## gaseous SeCl(NMe2), name: chloro(dimethylamido)selenium
G0W0@ωB97X-D3(BJ)//ωB97X-D3(BJ) results
remark: not checked against measurements
vertical ionization energy from occupied level 12 (counted from the HOMO, degenerate levels as one): 22.5 eV
vertical ionization energy from occupied level 13 (counted from the HOMO, degenerate levels as one): 23.6 eV
vertical ionization energy from occupied level 14 (counted from the HOMO, degenerate levels as one): 25.2 eV
vertical ionization energy from occupied level 15 (counted from the HOMO, degenerate levels as one): 28.9 eV